formula & space group & functional & ΔH$_f$ [eV atom⁻¹] \\
\hline
Pd$_4$AgAu$_3$ & #166 & DFT-PBEsol & -0.1 \\